Task: estimate the r2SCAN+rVV10//rev-vdW-DF2 result for the reaction Sc(Me-amd)* + H* → Sc* + HMe-amd* on Sc/Si-terminated ScSi(010) (axes c < a < b) (HMe-amd: N,N'-dimethylacetamidine, Me-amd: N,N'-dimethylacetamidinate) (remark: this method puts whole depositions too far uphill; the program warned about an electronic state).
Answer: reaction energy for separately adsorbed reactants and products 2.48 eV

Task: estimate the optB88-vdW//r2SCAN+rVV10 result for the reaction C4H9S* + H* → BuSH at a full inhibitor layer of butanethiol (bound by BuSH + OH* → C4H9S* + H2O; 2.7 per nm²) on amorphous TiO2 with 4.1 OH per 100 Å² of surface (1.46 nm² cell) (remark: r2SCAN+rVV10 missed its lab check on layers' densities and losses; one patch of a glass that a learned potential made; the reference surface relaxed to a lower form).
Answer: reaction energy to the adsorbed products -0.26 eV, reaction energy to the separated products 0.85 eV and product desorption energy 1.11 eV

Q: What does rev-vdW-DF2 give for the elementary step Co(NO)* → Co* + NO* on the Si-terminated CoSi2(111) slab (remark: this method puts whole depositions too far uphill)?
A: The reaction energy for separately adsorbed reactants and products is 1.08 eV.

Task: estimate the optB88-vdW//rev-vdW-DF2 result for the reaction Rh(CO)* → Rh* + CO* on Rh(111) precovered with 7.9 O per nm² (1.01 nm² cell) (remark: this method puts whole depositions too far uphill; the layer rearranges into a higher form than its reference, and a lower one may exist; the search may have missed a lower arrangement of the layer).
Answer: reaction energy for separately adsorbed reactants and products -0.04 eV

Q: What does optB88-vdW//rev-vdW-DF2 give for the reaction cyclo[CH(SiCl2)CHCHCHCH]* → (Cp)* + SiCl2* on Si-terminated Mo3Si(110) (remark: not checked against measurements)?
A: The reaction energy for separately adsorbed reactants and products is 0.41 eV.

Q: What does r2SCAN+rVV10 give for the reaction SiH2Cl* → SiHCl* + H* (decomposition of an adsorbed fragment; the group's H moves to a surface Si atom that is two bonds from its site, and its Si atom bonds to a surface Ge atom that is two bonds from its site) at the two atoms of one dimer (Si-SiH2Cl and Si-Cl) on otherwise clean Si0.5Ge0.5(001)-2×1, strained to the lattice of Si (−2.0%) (2.36 nm² cell) (remark: not checked against measurements; a state with two lone dangling bonds may have a lower, spin-polarized form; one random arrangement of the alloy)?
A: The ΔE_rxn is -0.39 eV.

Q: What does r2SCAN+rVV10//rev-vdW-DF2 give for the reaction NH* + O* → OH* + N* on Al-terminated Al3Ti(110) (remark: not checked against measurements)?
A: The reaction energy for separately adsorbed reactants and products is 1.20 eV.

Q: What does optB88-vdW//rev-vdW-DF2 give for the reaction AlH2(N(CH3)3)* → AlH(N(CH3)3)* + H* on Al/Rh-terminated RhAl(110) (remark: this method puts whole depositions too far uphill)?
A: The reaction energy for separately adsorbed reactants and products is 0.01 eV.

Q: What does RPBE//rev-vdW-DF2 give for SiF2I* → SiFI* + F* on the Si/Ti-terminated C54-TiSi2(131) surface (lattice parameters a < b < c) (remark: not checked against measurements)?
A: The reaction energy for separately adsorbed reactants and products is -0.63 eV.

Task: estimate the RPBE//rev-vdW-DF2 result for the bond-breaking step that turns adsorbed NH2NH into adsorbed NH2N plus hydrogen adatom on N/Ti-terminated TiN(100) (remark: not checked against measurements).
Answer: reaction energy for separately adsorbed reactants and products 1.12 eV

Task: estimate the rev-vdW-DF2 result for the reaction CN* → C* + N* on Si-terminated tetragonal MoSi2(112) (remark: not checked against measurements; the surface itself rearranges).
Answer: reaction energy for separately adsorbed reactants and products -0.15 eV

Q: What does optB88-vdW//r2SCAN+rVV10 give for the reaction O-[C6H15Si]* + MoCl5 → O-MoCl4* + [C6H15Si]Cl at a full inhibitor layer of butyl(dimethylamino)dimethylsilane (bound by SiMe2(nBu)(NMe2) + H* → SiC6H15* + C2H7N; 2.7 per nm²) on amorphous Al2O3 with 7.2 OH per 100 Å² of surface (1.11 nm² cell) (remark: not checked against measurements; one patch of a glass that a learned potential made; the separated products may be too high; the slab has a lower form)?
A: The reaction energy including product desorption, relative to the separated reactants is 0.05 eV.

Q: What does rev-vdW-DF2//r2SCAN+rVV10 give for the reaction Mo(cht)(CO)3 → Mo(cht)(CO)2* + CO (Mo(cht)(CO)3 = tricarbonyl(cycloheptatriene)molybdenum) at a full inhibitor layer of butanal (bound by butanal → C4H8O*; 0.9 per nm²) on a-Si3N4 slab terminated by NH2 (4.3 nm⁻²) and NH (4.3 nm⁻²) (1.16 nm² cell) (remark: not checked against measurements; its edge-sharing tetrahedra may be unusually reactive; one patch of a glass that a learned potential made; the slab has a lower form)?
A: The E(adsorbed products) − E(separated reactants) is 0.11 eV and the reaction energy including product desorption, relative to the separated reactants is 0.32 eV.

Q: What does rev-vdW-DF2//r2SCAN+rVV10 give for the reaction Ta(NtBu)(NMe2)3 → Ta(NtBu)(NMe2)2* + NMe2* (Ta(NtBu)(NMe2)3 = (tert-butylimido)tris(dimethylamido)tantalum) on bare Ru(0001) (1.01 nm² cell) (remark: not checked against measurements)?
A: The E(adsorbed products) − E(separated reactants) is -3.65 eV.

Q: What does rev-vdW-DF2 give for the reaction Ni(dmap)2* + H* → Ni(dmap)* + Hdmap* on Ni/Si-terminated NiSi(111) (Hdmap: 1-dimethylamino-2-propanol, dmap: 1-dimethylamino-2-propoxide) (remark: this method puts whole depositions too far uphill)?
A: The reaction energy for separately adsorbed reactants and products is -1.91 eV.

Q: What does r2SCAN on r2SCAN+rVV10 geometries give for the reaction Hf-O + H2O → Hf-OH + H-O of one molecule with one Hf-O bond in HfSiO4 (amorphous) (at one 2.07 Å bond picked as typical, with the attacked Hf bonded to 6 O, and the leaving O to 3 Hf at angles of 98° and 138° to the bond) (remark: the same calculation in r2SCAN+rVV10 missed its lab check on reaction energies; a learned potential made the glass; other bonds change too; the search is unsure in glasses with a metal; the attacked bond doesn't fully break)?
A: The ΔE_r with respect to the isolated gas molecule and the empty glass host (exothermic if < 0) is -0.02 eV.